Simulation summary

aqueous Ga-N scission with the HF/H₃O⁺ pair as the etchant (GaF₂(H₂O)-NHGa(OH)₂(H₂O) cluster for GaN), 3 extra explicit H2O, [preassociated etchant] = 1 M, via initial coordination of the entering group to the metal
functional: ωB97M-V/SMD//B3LYP-D4
remark: this method missed its lab check; includes the metal's uptake of water; the metal may hold too few waters; forms with a further bridge, which can be much lower, were left out
ΔG(separated reactants → reactant complex) at 25 °C: -45.1 kJ/mol
ΔG_TS1 referenced to the separate reactants (Ga–F bond making and H transfer, T = 25 °C): -41.2 kJ/mol
G(intermediate) − G(separated reactants) at 25 °C (bond intact, new non-aqua ligand on the metal): -58.7 kJ/mol
free energy of the second transition state (Ga–N bond breaking and hydrogen transfer) with respect to the isolated reactants at 25 °C: 2.0 kJ/mol
ΔG of the product complex vs. separated reactants (25 °C): -91.1 kJ/mol